Simulation summary

According to hybrid DFT (HSE06), a Ca dopant on a C site (Ca<sub>C</sub>) in 4H-silicon carbide (4H polytype, off-center Ca_C(h), charge state +3, 1 unpaired electron) (remark: rough, as its electronic state depends on the k-points) has a distance r(Ca–Si) to the 2 nearest Si atoms adjacent to Ca or to its site before relaxation of 2.37 angstrom, a Ca–Si bond-stretching force constant k (2 closest Si among the neighbours of Ca and of its original site) of 13.0 eV/Å², a distance r(Ca–C) to the 4 nearest C atoms adjacent to Ca or to its site before relaxation of 2.52 angstrom, a Ca–C bond-stretching force constant k (4 closest C among the neighbours of Ca and of its original site) of 2.2 eV/Å², a 3rd shortest Ca–Si distance, counting neighbors of Ca and of its unrelaxed position of 2.65 angstrom and a k<sub>stretch</sub>(Ca–Si) for the 3rd closest Si to Ca among those adjacent to it or to its initial site of 7.5 eV/Å².

At the DFT (r2SCAN) level, Zr on Al's site next to interstitial N in wurtzite AlN [P63mc] (charge -2, Cs symmetry, atom: the defect's N, with 5 Al, 1 Zr and 3 N as neighbours) shows a highest single-atom vibrational wavenumber with all other atoms frozen of 785 cm⁻¹, a ν̃_E (intermediate-stiffness axis, all other atoms fixed) of 666 cm⁻¹ and a lowest principal Einstein frequency of the atom with the rest of the lattice held fixed of 580 cm⁻¹.

At the HSE06 ΔSCF on r2SCAN+rVV10 geometries level, a C atom (bonded to H, 2 C and Hf; one of 8 alike) of intact adsorbed Hf(MeCp)2Me(OMe) on am-SiO<sub>2</sub> with a surface F concentration of 4.1 at./nm² (coverage 0.69 × 10¹⁴ cm⁻²) (remark: not checked against measurements; one small patch, and a learned potential made the glass; the surface is metastable, as it has a lower form; partly dissociated, with a bond stretched by over 18%) shows a core-level C 1s binding-energy shift (relative to C bonded to H, 2 C and Hf in gaseous Hf(MeCp)2Me(OMe), a mean over 8 such atoms) of 0.60 eV.

At the RPBE on rescaled r2SCAN geometries level, a freestanding (101) thin film (t = 1.13 nm) of titanium trialuminide [I4/mmm, no. 139] (tI8 D0₂₂ lattice, 13-layer slab cut 0.87 Å above the next Al layer, Al termination top and bottom) shows a DOS at E<sub>F</sub> of 0.406 states/(eV atom).

At the optB88-vdW//rev-vdW-DF2 level, Ta(CH<sub>3</sub>)<sub>2</sub>(NH)Cl* decomposition to Ta(CH<sub>3</sub>)(NH)Cl* and CH<sub>3</sub>* over the N-terminated (10-11) facet of epsilon-TaN (remark: the same calculation in rev-vdW-DF2 missed its lab check) shows an energy barrier for the surface reaction from the adsorbed initial state of 0.62 eV.

At the r2SCAN+rVV10 level, the ligand transfer F* + AlCl(CH3)2 → CH3* + AlFCl(CH3), which hands CH3 to a top Al atom (originally bonded to 3 O and 3 F; already with 2 CH3 in place of as many F) on F-terminated α-Al<sub>2</sub>O<sub>3</sub>(0001) (15.3 F/nm²) (1.37 nm² surface cell) (remark: a surface atom is also pulled from its site; other bonds change too) shows a zero-point correction to ΔE<sub>r</sub>, non-interacting reactants to non-interacting products of -0.01 eV.

At the level of a mean-field microkinetic model on r2SCAN+rVV10//rev-vdW-DF2 (worse than guessing on published processes), thermal ALD of Ir on Ir(100) using Ir(hfac)(CO)<sub>2</sub> followed by NH<sub>3</sub> (doses: 10 Pa for 2 s then 100 Pa for 10 s, with 5 s purges, hfac: hexafluoroacetylacetonate) (remark: this model missed its lab check; the model has no sink for the precursor's carbon, so any that stays limits growth; no sign that the precursor is stable) shows an upper edge of the ALD window within the scanned range of 50 to 400 °C of 400 °C.

At the LAK on r2SCAN geometries level, a Zn atom (bonded to 4 O; 2.52 Å from the defect) at interstitial H (charge -1; as a hydroxyl; nearest metals Zn at 2.5 Å, In at 2.6 Å, In at 2.9 Å, In at 2.9 Å and In at 3.0 Å) in amorphous In-Zn oxide (In:Zn = 5:1) (remark: such values missed their lab check; a learned potential made the glass; it may ionize in a larger cell; metals trap two of the electrons, and in HSE06 such forms are almost never as stable as charge +1) shows a ⁶⁷Zn quadrupole coupling C_Q (eQV_zz/h) of 42.5 MHz.

At the HSE06 on r2SCAN geometries level, a Zn atom (bonded to 4 O; 3.44 Å from the defect) at an O vacancy holding one H (charge +1; as H on metal; the missing O was bonded to 1 In and 3 Zn; nearest metals Zn at 2.0 Å, Zn at 2.1 Å, In at 2.4 Å, Zn at 2.8 Å and Zn at 3.4 Å) in indium zinc oxide (amorphous, 1 In per 3 Zn) (remark: such values missed their lab check; a learned potential made the glass) shows a ⁶⁷Zn quadrupole coupling C_Q (eQV_zz/h) of 10.9 MHz.

At the HSE06 on r2SCAN geometries level, a Zn atom (bonded to 4 O; 3.53 Å from the defect) at an O vacancy (charge +2; the missing O was bonded to 2 In and 1 Ga; nearest metals In at 2.3 Å, In at 2.3 Å, Ga at 3.2 Å, Ga at 3.3 Å and Ga at 3.3 Å) in amorphous 1:1:2 indium-gallium-zinc oxide (remark: such values missed their lab check; a learned potential made the glass; includes a lasting rearrangement of the glass) shows a ⁶⁷Zn quadrupole coupling C_Q (eQV_zz/h) of 27.8 MHz.

At the hybrid DFT (HSE06) level, the P-Mg pair (P<sub>In</sub>–Mg<sub>In</sub>) in ZB indium phosphide (charge-state-specific ground-state geometry) shows a minimum eigenvalue of the elastic dipole tensor P(q = +1), electron chemical potential at the VBM (positive for a defect that expands the host) of -8.3 eV, an elastic dipole P<sub>mid</sub> (intermediate eigenvalue, positive for outward expansion of the crystal), charge +1, E<sub>F</sub> = VBM of -7.9 eV and a maximum principal elastic dipole, charge +1, E<sub>F</sub> − E<sub>VBM</sub> = 0 (positive for expansion) of -7.1 eV.

At the RPBE//r2SCAN+rVV10 level, a neutral Al atom on Si's site in clean Si(001)-(2×1) with a top layer of As (2.36 nm² surface cell) (remark: r2SCAN+rVV10 missed its lab check; includes a rearrangement of the surface) shows a layer-9-to-layer-3 segregation energy, beneath-dimer-row position, negative values favour segregation of 0.20 eV.